DFT results

[vdW-DF2] Mg6Ir4ZnCdSi4 (Cm) (remark: doubtful: it includes the strain energy of another functional's geometry): enthalpy of mixing ΔH_mix from the P3m1 end members Mg3Ir2ZnSi2 and Mg3Ir2CdSi2 = 3.461 meV per atom